Simulation summary

With r2SCAN, we obtain for intermetallic Sr2PtCu3Sn4 (space group P-4m2) an EFG V_zz (Pt) of 3.15 ×10²¹ V/m² and an EFG asymmetry parameter η at the Pt site of 0.00.
Calculations on the nickel platinum chromium oxide NiPtCrO6 (space group P-31c) with HSE06 yield a calculated band gap of 0.21 eV.
With r2SCAN, we obtain for Ir-193 Moessbauer spectrometry of intermetallic Cr3NiIr4 (space group I4/mmm) a quadrupole splitting (QS) at the Ir site of 1.41 mm/s, an EFG V_zz (Ir) of 9.11 ×10²¹ V/m² and an EFG asymmetry parameter η at the Ir site of 0.03.
With r2SCAN + SOC, we obtain for intermetallic Zr5Co4Ni (space group P4/mmm) a magnetic anisotropy energy density of -0.13 MJ/m³ and a MCA energy of -0.032 meV per magnetic atom.
Calculations on the calcium manganese oxide Ca3MnO4 (space group Cmmm) with r2SCAN + SOC yield a Mn orbital magnetic moment (spin quantization axis along b) of 0.002 Bohr magnetons and a μ_orb of Mn (spins ∥ a) of 0.003 Bohr magnetons.
With PBEsol, we obtain for Heusler UAu2In a current-weighted average electron MFP ⟨ℓ⟩ at 300 K of 2.7 nm and an absolute spin polarisation of the current of 0.0 %.
Calculations on I41md TaP(001) on P4/mmm Ba2Nb5O9(001) with r2SCAN+rVV10 (remark: the work of separation and contact potential missed their lab checks) yield an interface separation energy of 0.98 J/m^2, a minimum atom–atom distance between film and substrate of 2.69 angstrom and a contact potential across the interface of 1.34 eV.
Calculations on Ir-193 Moessbauer spectrometry of intermetallic Fe2IrPt2 (space group Immm) with r2SCAN yield a quadrupole splitting (QS) at the Ir site of 2.42 mm/s, an EFG V_zz (Ir) of 13.9 ×10²¹ V/m² and an EFG asymmetry parameter η at the Ir site of 0.91.
With r2SCAN+rVV10, we obtain for the barium lanthanum manganese selenide Ba2LaMnSe5 (space group Cmc2_1) a 1D u_rms(Ba) at 298 K of 0.114 angstrom, a 1D u_rms(La) at 298 K of 0.108 angstrom, a 1D u_rms(Mn) at 298 K of 0.127 angstrom and a 1D u_rms(Se) at 298 K of 0.123 angstrom.
Calculations on YbIrGe3 (space group I4mm) with r2SCAN yield an EFG V_zz (Ir) of -4.91 ×10²¹ V/m², an EFG asymmetry parameter η at the Ir site of 0.00, a magnitude of the Ir quadrupole coupling constant of 96.9 MHz and a highest-frequency Ir NQR line of 48.4 MHz.
Calculations on a neutral missing gadolinium atom in cubic Laves phase GdMg2 (Gd-rich regime) with r2SCAN yield an unrelaxed formation energy E_f of 2.08 eV.
With HSE06, we obtain for F on S's site in CuAuIn2S4 (space group Fmm2) (site 8d at 0.22 0 0.86) (remark: further charges may be stable) a trap level E_t − E_v (1+/1-) of 1.68 eV and a trap depth E_c − E_t (1+/1-) of 0.07 eV.
Calculations on CuAsO3 (space group R-3) with HSE06 + SOC (remark: The holes are so heavy that they may hop rather than move in bands, which the calculation assumes) yield an intrinsic carrier concentration at 900 K of 2.3e+18 per cm³.
With r2SCAN, we obtain for Zr3RhPdAuZn3 (space group P-6) a magnitude of the Au quadrupole coupling constant of 247 MHz, a highest-frequency Au NQR line of 123 MHz and an EFG V_zz (Zn) of 2.56 ×10²¹ V/m².
With HSE06, we obtain for interstitial O in AgZnPO4 (space group P21) (remark: further charges may be stable) a trap level E_t − E_v (0/1-) of 1.77 eV and a trap depth E_c − E_t (0/1-) of 2.12 eV.
With r2SCAN + SOC, we obtain for the lanthanum bismuth oxide La3BiO3 (space group C2/m) (remark: The undoped crystal's own electrons and holes change the coefficient by 10 μV/K or more up to 10¹⁸ per cm³ at 600 K and up to 10¹⁹ at 900 K, and the second set's often at heavier doping and lower temperature too. Those values hang on the gap, and on giving electrons and holes the same relaxation time. r2SCAN usually makes a gap too narrow) an intrinsic σ/τ along the most conductive axis at 300 K of 2.1e-05 ×10¹⁸ per Ω m s and a second-highest principal conductivity over scattering time at 300 K without doping of 4.5e-06 ×10¹⁸ per Ω m s.